DFT results

Compound & Space group & System & Functional & Result \\
\hline
HfAuCl$_6$ & P-1, triclinic & - & r2SCAN+D3(BJ) & density of states within about 0.2 eV of the Fermi level 0.584 states/eV per atom \\
In$_2$Al$_2$P$_3$Sb & Cm, monoclinic & - & r²SCAN & formation energy -0.44 eV per atom \\
TaTi$_3$C$_4$ & Cmmm, orthorhombic & - & r²SCAN & electron-phonon coupling constant λ 0.380; electrons' mean free path at 300 K 9.666 nm \\
CuAl$_6$Si$_2$ & P-62m, hexagonal & - & MACE-MPA-0 (machine-learned potential) & bulk modulus 88 GPa \\
InGa3As3N & Pm & +2.4% uniaxial strain along [001] & r²SCAN & volume 20.9 Å³ per atom \\
Pt$_4$GeSi & P4/mmm, tetragonal & - & r2SCAN-L & density of states within about 0.2 eV of the Fermi level 0.273 states/eV per atom \\
CsRbLa$_2$O$_4$ & P-6m2, hexagonal & biaxially strained by -1.5% in the (0001) plane & GGA-PBEsol & static dielectric constant 18.1 \\
HfNiRhIn & F-43m, cubic & fixed HfRuRhIn cell & GGA-PBEsol & density of states within about 0.2 eV of the Fermi level 0.682 states/eV per atom; mean Fermi velocity 4.161 10⁵ m/s; largest spin moment on one atom 0.000 μB; Drude plasma energy (mean over directions) 4.600 eV; resistivity times mean free path, ρλ (mean over directions) 10.58 10⁻¹⁶ Ω m² \\